According to PBEsol on r2SCAN geometries, Sn diffusing by the vacancy mechanism in Ti2AlN (P63/mmc, hexagonal) (on the Al sublattice, in a pair with one Al vacancy) (remark: the same calculation in r2SCAN missed its lab check) has a diffusion activation energy at constant vacancy concentration of 0.49 eV.

At the PBEsol on r2SCAN geometries level, Os diffusing by the vacancy mechanism in ditantalum carbide (P-3m1, trigonal) (on the Ta sublattice, in a pair with one Ta vacancy) (remark: the same calculation in r2SCAN missed its lab check) shows a diffusion activation energy at constant vacancy concentration of 2.87 eV.

At the PBEsol on r2SCAN geometries level, Hf diffusing by the vacancy mechanism in rhodium monosilicide (Pnma, orthorhombic) (substitutional on the Rh site, paired with a Rh vacancy, b < a < c setting) (remark: the same calculation in r2SCAN missed its lab check; may not be converged with the cell's size; an upper bound) shows a diffusion activation energy at constant vacancy concentration of 2.47 eV.

At the RPBE on r2SCAN geometries level, La diffusing by the vacancy mechanism in niobium(III) nitride (P-6m2, hexagonal) (on the Nb sublattice, in a pair with one Nb vacancy) (remark: the same calculation in r2SCAN missed its lab check) shows a diffusion activation energy at constant vacancy concentration of 1.82 eV.

At the optB86b-vdW on r2SCAN geometries level, Pd diffusing by the vacancy mechanism in Ti2AlC (P63/mmc, hexagonal) (on the Al sublattice, in a pair with one Al vacancy) (remark: the same calculation in r2SCAN missed its lab check) shows a diffusion activation energy at constant vacancy concentration of 0.71 eV.

According to optB86b-vdW on r2SCAN geometries, vanadium diffusing by the vacancy mechanism in tantalum heminitride (P-31m, trigonal) (on the Ta sublattice, in a pair with one Ta vacancy) (remark: the same calculation in r2SCAN missed its lab check) has a diffusion activation energy at constant vacancy concentration of 3.28 eV.

According to RPBE on r2SCAN geometries, Ni migration by the vacancy mechanism in OsAl (Pm-3m) (on Os's site, paired with a vacancy of Os) (remark: the same calculation in r2SCAN missed its lab check; an upper bound) has a diffusion activation energy at constant vacancy concentration of 2.71 eV.

At the optB86b-vdW on r2SCAN geometries level, Ta migration by the vacancy mechanism in V2N (P-31m) (on V's site, paired with a vacancy of V) (remark: the same calculation in r2SCAN missed its lab check) shows a diffusion activation energy at constant vacancy concentration of 2.55 eV.

According to optB86b-vdW on r2SCAN geometries, Cd diffusing by the vacancy mechanism in ScAl (Pm-3m, cubic) (on the Sc sublattice, in a pair with one Sc vacancy) (remark: the same calculation in r2SCAN missed its lab check; the whole cell distorts, so it may depend on the cell's size; an upper bound) has a diffusion activation energy at constant vacancy concentration of 1.36 eV.

According to optB86b-vdW on r2SCAN geometries, La migration by the vacancy mechanism in Ni2Al3 (P-3m1) (on Al's site, paired with a vacancy of Al) (remark: the same calculation in r2SCAN missed its lab check) has a diffusion activation energy at constant vacancy concentration of -0.26 eV.

At the optB86b-vdW on r2SCAN geometries level, Co migration by the vacancy mechanism in ZrC (Fm-3m) (on Zr's site, paired with a vacancy of Zr) (remark: the same calculation in r2SCAN missed its lab check; a lower path may be missing) shows a diffusion activation energy at constant vacancy concentration of 1.93 eV.

According to PBEsol on r2SCAN geometries, Ca diffusing by the vacancy mechanism in tantalum(III) nitride (P-6m2, hexagonal) (on the Ta sublattice, in a pair with one Ta vacancy) (remark: the same calculation in r2SCAN missed its lab check; a structure wasn't relaxed in its final electronic state) has a diffusion activation energy at constant vacancy concentration of 3.01 eV.

According to optB86b-vdW on r2SCAN geometries, Sb migration by the vacancy mechanism in IrSi (Pnma) (on Si's site, paired with a vacancy of Si, axes b < a < c) (remark: the same calculation in r2SCAN missed its lab check; an upper bound) has a diffusion activation energy at constant vacancy concentration of 1.03 eV.

At the PBEsol on r2SCAN geometries level, Ge diffusing by the vacancy mechanism in titanium carbosilicide (P63/mmc, hexagonal) (on the Si sublattice, in a pair with one Si vacancy) (remark: the same calculation in r2SCAN missed its lab check) shows a diffusion activation energy at constant vacancy concentration of 0.76 eV.

According to optB86b-vdW on r2SCAN geometries, W diffusing by the vacancy mechanism in trimolybdenum silicide (Pm-3n, cubic) (on the Mo sublattice, in a pair with one Mo vacancy) (remark: the same calculation in r2SCAN missed its lab check; an upper bound) has a diffusion activation energy at constant vacancy concentration of 3.04 eV.

According to RPBE on r2SCAN geometries, Al migration by the vacancy mechanism in HfC (Fm-3m) (on Hf's site, paired with a vacancy of Hf) (remark: the same calculation in r2SCAN missed its lab check; a lower path may be missing) has a diffusion activation energy at constant vacancy concentration of 3.54 eV.

At the optB86b-vdW on r2SCAN geometries level, V migration by the vacancy mechanism in TiSi2 (Cmcm) (on Ti's site, paired with a vacancy of Ti, axes a < c < b) (remark: the same calculation in r2SCAN missed its lab check; an upper bound) shows a diffusion activation energy at constant vacancy concentration of 4.59 eV.

According to PBEsol on r2SCAN geometries, Fe diffusing by the vacancy mechanism in hafnium diboride (P6/mmm, hexagonal) (on the Hf sublattice, in a pair with one Hf vacancy) (remark: the same calculation in r2SCAN missed its lab check; may not be converged with the cell's size; an upper bound) has a diffusion activation energy at constant vacancy concentration of 5.15 eV.

According to PBEsol on r2SCAN geometries, Au diffusing by the vacancy mechanism in rhodium aluminide (Pm-3m, cubic) (on the Rh sublattice, in a pair with one Rh vacancy) (remark: the same calculation in r2SCAN missed its lab check; an upper bound) has a diffusion activation energy at constant vacancy concentration of 3.20 eV.

According to RPBE on r2SCAN geometries, Zn diffusing by the vacancy mechanism in Mo3Al (Pm-3n, cubic) (on the Mo sublattice, in a pair with one Mo vacancy) (remark: the same calculation in r2SCAN missed its lab check; an upper bound) has a diffusion activation energy at constant vacancy concentration of 2.37 eV.

According to optB86b-vdW on r2SCAN geometries, Rh diffusing by the vacancy mechanism in Ru2Al3 (I4/mmm, tetragonal) (on the Ru sublattice, in a pair with one Ru vacancy) (remark: the same calculation in r2SCAN missed its lab check; an upper bound) has a diffusion activation energy at constant vacancy concentration of 3.03 eV.

At the RPBE on r2SCAN geometries level, Au diffusing by the vacancy mechanism in molybdenum monophosphide (P-6m2, hexagonal) (on the P sublattice, in a pair with one P vacancy) (remark: the same calculation in r2SCAN missed its lab check) shows a diffusion activation energy at constant vacancy concentration of 1.56 eV.

At the PBEsol on r2SCAN geometries level, Y diffusing by the vacancy mechanism in niobium diboride (P6/mmm, hexagonal) (on the Nb sublattice, in a pair with one Nb vacancy) (remark: the same calculation in r2SCAN missed its lab check) shows a diffusion activation energy at constant vacancy concentration of 6.30 eV.

At the PBEsol on r2SCAN geometries level, Rh migration by the vacancy mechanism in NiSi2 (Fm-3m) (on Ni's site, paired with a vacancy of Ni) (remark: the same calculation in r2SCAN missed its lab check; an upper bound) shows a diffusion activation energy at constant vacancy concentration of 3.79 eV.